CoPtNi5 [R3m]
functional: DFT-PBEsol
formation energy: 0.05 eV per atom

Ga₅PAs₃Sb [Imm2, orthorhombic]
functional: DFT-PBEsol
formation energy: -0.26 eV per atom

VSn₂TaSe₈ [P2/m, monoclinic]
functional: DFT (r2SCAN)
remark: doubtful: it includes the strain energy of another functional's geometry
formation energy: -0.60 eV per atom

K2AuI3Br2 [P-1]
functional: vdW-DF-cx
remark: doubtful: it includes the strain energy of another functional's geometry
formation energy: -1.19 eV per atom

Sc₈CdAg₃ [C2/m, monoclinic]
functional: r2SCAN-L
remark: doubtful: it includes the strain energy of another functional's geometry
formation energy: -0.11 eV per atom

TiIrAu [C2/m, monoclinic]
functional: GAM
remark: doubtful: it includes the strain energy of another functional's geometry
formation energy: -0.31 eV per atom

Cd3Zn2S3Te2 [I-4m2]
functional: N12
remark: doubtful: it includes the strain energy of another functional's geometry
formation energy: -0.47 eV per atom

K₂Cu₂Si₃C [I4mm, tetragonal]
functional: PET-OMAD-S (machine-learned potential)
formation energy: 0.72 eV per atom

RuIrCu [P4/nmm, tetragonal]
functional: DFT-PBEsol
formation energy: 0.05 eV per atom

Pd2B [Pnnm]
functional: DFT (LDA)
remark: doubtful: it includes the strain energy of another functional's geometry
formation energy: -0.26 eV per atom

Nb₃GaC [Cmcm, orthorhombic]
functional: SOGGA
remark: doubtful: it includes the strain energy of another functional's geometry
formation energy: -0.58 eV per atom

LaAu₂AgAl₂ [P3̄m1, trigonal]
functional: DFT (r2SCAN)
formation energy: -0.63 eV per atom

SrAuP [P-6m2]
functional: DFT (LDA)
remark: doubtful: it includes the strain energy of another functional's geometry
formation energy: -0.98 eV per atom

Pb6S2Te3Se [Cm]
functional: vdW-DF-cx
remark: doubtful: it includes the strain energy of another functional's geometry
formation energy: -0.49 eV per atom

KBa₂BiO₅ [Immm, orthorhombic]
functional: DFT (r2SCAN)
formation energy: -2.05 eV per atom

Nb₂Sn₃S₆Se₄ [Cm, monoclinic], 2D form, 1 layer thick
functional: rev-vdW-DF2
remark: doubtful: it includes the strain energy of another functional's geometry
formation energy: -0.56 eV per atom

SrB2PtO6 [R-3]
functional: DFT (LDA)
remark: doubtful: it includes the strain energy of another functional's geometry
formation energy: -2.35 eV per atom

RuPd₃SiGe₃ [Pm, monoclinic]
functional: vdW-DF-cx
formation energy: -0.41 eV per atom

ZrRuIrAl [F4̄3m, cubic]
functional: DFT (r2SCAN)
formation energy: -0.99 eV per atom

Sc₂BiSbS₄ [C2, monoclinic]
functional: hybrid DFT (HSE06)
formation energy: -1.34 eV per atom

Mn2Ge [P-62m]
functional: DFT (r2SCAN)
formation energy: -0.20 eV per atom

SrGa₂Si₂ [P3̄m1, trigonal]
functional: MS-PBEl
remark: doubtful: it includes the strain energy of another functional's geometry
formation energy: -0.17 eV per atom

SrRuO3 [P63/mmc]
functional: hybrid DFT (HSE06)
remark: doubtful: it includes the strain energy of another functional's geometry
formation energy: -1.84 eV per atom

BaSr₂Fe₂SnO₉ [P3̄m1, trigonal]
functional: DFT-PBEsol
formation energy: -2.10 eV per atom